Calculated properties

According to r2SCAN, antifluorite magnesium silicide has a m_pol (holes) of 0.40 m₀.